1. ZrTiSe6 [Pm, monoclinic]: LDA atomic volume 21 Å³/atom